{"compound": "monoclinic Li4V3SbO8", "space_group": "C2/m, No. 12", "method": "DFT (r2SCAN)", "maximum local spin moment [μB]": 1.950}
{"compound": "Li3Al2Bi2", "space_group": "C2/m", "system": "-2.4% biaxial strain in the (100) plane", "method": "DFT (PBEsol)", "remark": "doubtful", "total energy per atom referenced to zero strain [meV per atom]": 4.394}
{"compound": "orthorhombic SrBiO2I", "space_group": "Cmcm, No. 63", "system": "biaxially strained by -1% in the (010) plane", "method": "DFT (PBEsol)", "ε_s": 13.0}
{"compound": "hexagonal RbAg4In6", "space_group": "P-6m2, No. 187", "method": "SCAN", "remark": "doubtful: it includes the strain energy of another functional's geometry", "E_form [eV/atom]": -0.13}
{"compound": "CuAu-ordered In0.5Ga0.5P", "method": "HSE06@PBE", "theoretical energy gap [eV]": 1.46, "experiment": "In0.5Ga0.5P (phase not stated): band gap 1.8 eV"}
{"compound": "ordered GeS0.5Se0.5", "system": "two-dimensional structure, +1.2% equibiaxial in-plane strain", "method": "HSE06@PBE", "E_vac − E_CBM [eV]": 3.19}
{"compound": "trigonal In5AlAs6", "space_group": "P3m1, No. 156", "system": "in the unit cell of In5AlP6", "method": "HSE06+D3(BJ)", "theoretical energy gap [eV]": 1.13}
{"compound": "hexagonal ZnS", "space_group": "P6_3/mmc, No. 194", "method": "MACE-MPA-0 (machine-learned potential)", "relative energy E_rel (reference: Cm structure) [meV per atom]": 319.0}